A neutral vacant copper site (VCu) (site 2 of 2) in SrCu [Pnma] (32 atoms per supercell) was studied in r²SCAN+SOC, where its electronic density of states near the Fermi level (within about 0.4 eV) equals 0.555 states/eV per atom.

A neutral phosphorus self-interstitial (Pᵢ) in La₄SbP₂Se [P2/m] (32 atoms per supercell) was studied in SOGGA, where its electronic density of states near the Fermi level (within about 0.4 eV) equals 0.348 states/eV per atom.

IrRhCo₂ [I4̄m2] was studied in r2SCAN meta-GGA, where its electronic density of states near the Fermi level (within about 0.4 eV) equals 1.113 states/eV per atom, its spin polarization near the Fermi level equals -14.70 % and its largest atomic spin magnetic moment equals 1.980 Bohr magnetons.

Within HSE06 hybrid DFT, CuHf₂Bi₃ [P4̄m2] is found to have an electronic density of states near the Fermi level (within about 0.4 eV) of 0.415 states/eV per atom.